Task: estimate the HSE06 result for In₂GaAsBi₂ (space group I4̄m2, #119).
Answer: ΔHf -0.1 eV per atom

Q: What does r2SCAN give for In₂BP₃ (space group I4̄m2, #119) (ε_biax = -0.5% in the (001) plane)?
A: The volume is 20 A^3/atom.

Task: estimate the mBEEF result for BaTiN₂ (space group I4̄2d, #122).
Answer: electron effective mass 1.62 m0

Q: What does LDA give for Ta₂Ti₂VN₅ (space group P6̄m2, #187)?
A: The DOS within ~0.2 eV of EF is 0.525 states/eV per atom.

Q: What does PBEsol+DMFT give for CuGeF6 (space group P-1) (-0.5% biaxial strain in the (001) plane)?
A: The calculated bandgap is 5.9 eV.

Q: What does PBEsol give for Ca3MgO4 (space group Cmmm)?
A: The direction-averaged optical dielectric constant is 3.799 and the directionally averaged long-wavelength refractive index is 1.949.

Task: estimate the r2SCAN result for Pb₃SnSTe₃ (space group R3m, #160) (remark: without LO-TO splitting).
Answer: highest-frequency Γ mode without LO–TO splitting 182 cm⁻¹

Q: What does TASK give for C40 chromium disilicide?
A: The calculated bandgap is 0.6 eV.
In the lab, it shows a band gap of 0.3 eV (approximate value).

Task: estimate the HSE06 result for NbMoGe₂ (space group P3m1, #156).
Answer: DOS within ~0.2 eV of EF 0.410 states/eV per atom

Q: What does r2SCAN give for Cs₄SeTe (space group R3̄m, #166)?
A: The electron effective mass is 0.34 m0.

Q: What does r2SCAN give for In₂N (space group P6₃mc, #186)?
A: The softest optical mode frequency at q = 0 (negative if unstable) is 34.20 cm⁻¹.

Task: estimate the r2SCAN result for BaSrSnGe (space group Amm2).
Answer: electrical resistivity at 300 K 54 μΩ-cm

Task: estimate the optB86b-vdW result for GST124 (space group R3m, #160) (shear strain of +1.5% between the [11̄00] and [0001] directions).
Answer: strain energy per atom 0.318 meV per atom and shear stress 0.228 GPa

Task: estimate the LDA+U result for Zn3InAlS6 (space group R3m) (on the lattice of Zn3GaAlS6).
Answer: calculated smallest direct gap 0.426 eV

Task: estimate the r2SCAN result for BaSrTe₂ (space group P4/mmm, #123) (under an applied pressure of 2 GPa) (remark: without LO-TO splitting).
Answer: highest-frequency Γ mode without LO–TO splitting 132 cm⁻¹

Task: estimate the PBEsol result for zinc metatitanate (space group Cmc2₁, #36) (+1.5% [010] uniaxial strain).
Answer: strain energy per atom 1.140 meV per atom and uniaxial tensile stress (negative in compression) 2.314 GPa